compound	symmetry	case	functional	remark	ΔBE(Se 3d) vs. defect-free bulk [eV]	initial-state contribution to the Se 3d core-level shift relative to the perfect crystal [eV]	core-hole screening component of the selenium 3d XPS chemical shift vs. the defect-free crystal [eV]
zinc-blende ZnSe	F-43m	Al on Zn's site next to a vacancy of Zn, charge -1, atom: Se with 1 Al at 2.35 Å and 2 Zn at 2.44 Å, 2.4 Å from the defect	r2SCAN ΔSCF	such values missed their lab check, which had only other elements	-0.55	-0.65	0.10